First-principles data

compound; space group; system; theory; remark; result
LaTi3O6; P21/c; -; r²SCAN+U; the magnetic order is undecided; "largest local moment 0.66 Bohr magnetons; energetic preference for ferromagnetism over the lowest-lying alternative ordering -23 meV per magnetic atom"
monoclinic O7Si2W; C2, monoclinic; -; r²SCAN+rVV10; -; atomic volume 12.7 Å^3/atom
cubic AsCaNa; F-43m, cubic; (211) face; DFT-r2SCAN; -; E_surf 0.77 J m⁻²
tetragonal HMn3Pt; P-4m2, tetragonal; -; DFT-r2SCAN; -; compression modulus 121 GPa
CsAgF3; I4/mcm; -; DFT-r2SCAN; -; "largest local moment 0.42 Bohr magnetons; Js 0.00 T; energetic preference for ferromagnetism over the lowest-lying alternative ordering -26 meV per magnetic atom"
trigonal Fe8HfNb3; P3m1, trigonal; -; DFT-r2SCAN; -; enthalpy of formation -0.07 eV/atom
monoclinic BaHfLa3O12ScY2; P2_1, monoclinic; -; DFT-r2SCAN; -; enthalpy of formation -3.74 eV/atom
orthorhombic Ca3CoO6Zn; Cmcm, orthorhombic; -; r²SCAN+U; -; "largest local moment 2.19 Bohr magnetons; Js 0.00 T; energetic preference for ferromagnetism over the lowest-lying alternative ordering -9 meV per magnetic atom"
orthorhombic Ce2Cl5F2; Cmmm, orthorhombic; -; r²SCAN+U; the magnetic order is undecided; "largest local moment 0.52 Bohr magnetons; Js 0.04 T; energetic preference for ferromagnetism over the lowest-lying alternative ordering 0.0 meV per magnetic atom"
monoclinic MoSe4Tl2; P2_1/c, monoclinic; -; DFT-r2SCAN; -; net spin moment 0.00 μ_B/atom
Cd2AlAsS2; R3m; -; r²SCAN+rVV10; -; enthalpy of formation -0.70 eV/atom
orthorhombic CoSbTe; Pmn2_1, orthorhombic; -; DFT-r2SCAN; -; enthalpy of formation -0.18 eV/atom
hexagonal N3RhTi4; P6_3/mmc, hexagonal; -; DFT-r2SCAN; -; net spin moment 0.00 μ_B/atom
In2GeSe2; Pnma; -; r²SCAN+rVV10; -; "density ρ 5.33 g cm⁻³; decomposition energy ΔEd (compound minus competing phases) 40 meV/atom; cohesive energy of the solid 3.43 eV/atom"
Li3In3Sn5; R3m; (0001) surface; r²SCAN+rVV10; -; E_surf 0.65 J m⁻²
matlockite-type FISr; -; -; r²SCAN+rVV10; -; net spin moment 0.00 μ_B/atom
monoclinic Au2P2S6; C2/c, monoclinic; -; LAK; -; calculated bandgap energy 1.54 eV
monoclinic Nb3S2Se16TaV2; Pm, monoclinic; double counting: fixed, bands: pbesol, kelvin: 400; PBEsol+DMFT at 400 K with a fixed double counting, paramagnetic; -; "Eg (DMFT, paramagnetic) 0.0 eV; effective mass enhancement from dynamical mean-field theory 2.23; γ_DMFT per f.u. 45.9 mJ/(mol K²); largest persistent on-site moment along one axis in the paramagnetic DMFT solution 0.92 Bohr magnetons; max. local √⟨m_z²⟩ (DMFT) 1.96 Bohr magnetons"
rhombohedral HgMg2O3; R-3m, rhombohedral; -; r²SCAN+rVV10; -; net spin moment 0.00 μ_B/atom
orthorhombic Mg4Ni2O8Ru; Pmmn, orthorhombic; -; r²SCAN+U; -; "density ρ 4.92 g cm⁻³; decomposition energy ΔEd (compound minus competing phases) 56 meV/atom"
SrNiHf2O6; Pm; -; r²SCAN+U; -; enthalpy of formation -3.23 eV/atom
Al3NbO6; P21/c; -; DFT-r2SCAN; -; enthalpy of formation -3.09 eV/atom
monoclinic Cu4O8Ti3; P2/m, monoclinic; reaction: anode_Li; the RPA on a reaction (on r²SCAN's orbitals, with some energies from r²SCAN); from its rivals; average discharge voltage to a 0.05 V cutoff vs. Li metal (RPA) 1.12 V
monoclinic AuF7Ru; P2_1/c, monoclinic; -; HSE06+D3; -; "largest local moment 1.59 Bohr magnetons; Js 0.00 T; energetic preference for ferromagnetism over the lowest-lying alternative ordering -9 meV per magnetic atom"